An ordered monolayer of the phosphonic acid C12H27O3P (R-PO(OH)2 → RPO3H* + ½ H2, R = dodecyl) on Ta-terminated (0001) face of θ-TaN (packing density 3.84 molecules/nm², 2 per supercell) was studied in r²SCAN+rVV10 on rev-vdW-DF2 geometries (remark: not checked against measurements), where its bare-substrate work function equals 5.24 eV. Within r²SCAN ΔSCF, a nearest-neighbor Cu_i–Ba_Hf pair in monoclinic hafnium oxide (P2_1/c, No. 14) (charge -3, atom: Ba with 7 O at 2.39 to 2.63 Å and 1 Cu at 2.97 Å, part of the defect) (remark: such values missed their lab check, which had only other elements) is found to have a Ba 3d core-level binding energy shift relative to substitutional Ba on the Hf site in charge state -2 of -0.05 eV, an initial-state term of ΔE_B(Ba 3d) (reference: Ba on the Hf site, defect charge -2) of 0.07 eV and a final-state relaxation contribution to the Ba 3d BE shift (reference: Ba on the Hf sublattice at charge -2) of -0.12 eV. Within LAK on r²SCAN geometries, MgZnO2 (Pmc2₁) with 6.25% In substitution for Zn (1.3×10²¹ cm⁻³) (ordered alloy phase, periodic dopants in the neutral charge state, undoped r2SCAN lattice vectors, spin-orbit effects omitted) (remark: not checked against measurements) is found to have a Fermi level relative to the conduction band minimum of 0.989 eV. Within PBE0-D3(BJ) on r²SCAN+rVV10 geometries, the reaction Si-O + CH3OH → Si-OCH3 + H-O of one molecule with one Si-O bond in amorphous HfSiO4 network (avg. over 3 typical bond sites) (remark: barely checked against measurements; a learned potential made the glass; probably about 0.2 eV too low, to judge by coupled cluster on molecules; the search is unsure in glasses with a metal; at some sites the attacked bond doesn't fully break; at some sites a higher saddle may lie on the way) is found to have a TS energy (relative to the isolated molecule and bare glass) of 1.87 eV.